{"formula": "monoclinic FrEuPS4", "sg": "P2_1/m, no. 11", "xc": "r²SCAN+rVV10", "net magnetic moment μ [μ_B/atom]": 1.00}
{"formula": "MgPd2Zn", "sg": "P4/mmm", "xc": "r2SCAN meta-GGA", "palladium 4d occupation number per atom": 9.6, "occupied Pd 4d band center relative to the Fermi level [eV]": -3.34, "zinc 3d occupation number per atom": 10, "occupied Zn 3d band center relative to the Fermi level [eV]": -7.47}